DFT results

β-Si₃N₄(0001) slab with coverages of 6.0 nm⁻² for Si-H and 6.0 nm⁻² for NH, reaction Si-H* + HfCl4 → Si-Cl* + HfHCl3, in-plane cell area 1.50 nm², pressure of the gas 10 Pa by transition-state theory on r2SCAN+rVV10 (remark: this method missed its lab check on sticking probabilities) => activation energy of the reaction from the adsorbed state, from the local Arrhenius slope at 250 °C 1.60 eV, log10 of the prefactor of the reaction from the adsorbed state in s⁻¹ at 250 °C 11.4, log10 of the forward rate constant from the adsorbed state (s⁻¹) at 250 °C -4.0, lg(k_rev/s⁻¹), T = 250 °C 5.5, log10 of the reactive uptake coefficient at 250 °C -15.0
non-crystalline SiO₂ with 4.1 surface OH groups per square nanometer, reaction O-H* + HfCl4 → O-HfCl3* + HCl at a full inhibitor layer of benzotriazole (bound by benzotriazole + OH* → C6H4N3* + H2O; 2.1 per nm²), in-plane cell area 1.45 nm², pressure of the gas 10 Pa by transition-state theory on ωB97M-V//r2SCAN+rVV10 (remark: not checked against measurements; one patch of a glass that a learned potential made; the slab has a lower form; with estimated vibrations) => activation energy of the reaction from the adsorbed state, from the local Arrhenius slope at 250 °C 0.94 eV, log10 of the forward rate constant from the adsorbed state (s⁻¹) at 250 °C 4.1, lg(k_rev/s⁻¹), T = 250 °C 12.5, log10 of the reactive uptake coefficient at 250 °C -1.4